DFT results

r2SCAN predicts that NaMo6Se8 (R-3) has an unscreened Drude plasma frequency ħω_p of 1.37 eV, a lowest unscreened intraband plasma energy over electric-field directions of 1.10 eV, a lowest volume plasmon energy Ep of 21.29 eV, a solar absorptance αs (opaque) of 64 %, a visible transmittance T_vis at a film thickness of 10 nm of 35 % and a width of the hyperbolic region of 0.00 eV.
r²SCAN+rVV10 gives tetragonal intermetallic CsIn₂Bi₂ (I4/mmm) an imaginary part of the interband dielectric function at 0.5 eV of 3.5, an imaginary part of the interband dielectric function at 0.75 eV of 3.1, an imaginary part of the interband dielectric function at 1 eV of 3.9, an imaginary part of the interband dielectric function at 1.25 eV of 4.2, an imaginary part of the interband dielectric function at 1.5 eV of 5.6 and an imaginary part of the interband dielectric function at 2 eV of 16.
r2SCAN gives orthorhombic intermetallic MgIrCu (Imma) an imaginary part of the interband dielectric function at 3 eV of 13 and an imaginary part of the interband dielectric function at 5 eV of 6.3.
r2SCAN gives K2NaH2Cl (P4/mmm) a volume per atom of 21.2 A^3/atom.
r²SCAN+U predicts that tetragonal strontium zinc manganese fluoride (SrZn₂MnF₈) (I4̄) has a hull distance of 44 meV per atom and a ρ_calc of 4.57 g/cm³.
HSE06 predicts that monoclinic lanthanum gallium selenide (LaGaSe₂) (Pm) has a theoretical smallest direct gap of 1.72 eV and a theoretical electronic band gap Eg with SOC included of 0.94 eV.
r²SCAN+rVV10 shifted to the HSE06 gap gives Pt(NH3)2(OH)Cl·H2O (P21/c) a refractive index at 589 nm in a direction 20° from the a axis of 1.71, a refractive index nb at 589 nm of 1.72 and a refractive index at 589 nm at 40° to the c axis of 1.79.
r2SCAN gives orthorhombic intermetallic VFe₄Rh (Cmmm) a nearest-neighbour Fe–Fe distance of 2.49 Å, a distance between the nearest iron and rhodium atoms of 2.56 Å and a distance between the nearest vanadium and iron atoms of 2.57 Å.
r2SCAN gives orthorhombic intermetallic LaCu₃In₂ (Cmmm) an imaginary part of the interband dielectric function at 0.5 eV of 55, an imaginary part of the interband dielectric function at 0.75 eV of 38, an imaginary part of the interband dielectric function at 1 eV of 26, an imaginary part of the interband dielectric function at 1.25 eV of 25, an imaginary part of the interband dielectric function at 1.5 eV of 24 and an imaginary part of the interband dielectric function at 2 eV of 17.
r²SCAN+rVV10 predicts that orthorhombic GaGeI (Cmcm) has a mean Ga Bader volume of 19.0 Å³, a mean Ge Bader volume of 24.9 Å³ and a mean I Bader volume of 45.8 Å³.
r²SCAN+rVV10 gives orthorhombic cesium selenide (Cs₂Se₂) (Pbam) a m*_DOS (electrons) of 2.2 mₑ, a conduction band effective density of states Nc at 300 K of 8.1e+19 per cm³, an energy separation to the next conduction band of 0.23 eV, a hole mass of 1.1 mₑ, a m*_DOS,h of 1.6 mₑ and a valence band effective density of states Nv at 300 K of 5.1e+19 per cm³.
r2SCAN predicts that Pd3Au2Zn4 (C2/m) (remark: metallic, and in good metals electrons carry most of the heat) has a B/G of 3.81, a vl of 4.08 km/s, a S-wave velocity VS of 1.80 km/s, a Debye velocity of 2.03 km/s, a Debye temp. of 246 K and a κL,min of 0.71 W m-1 K-1.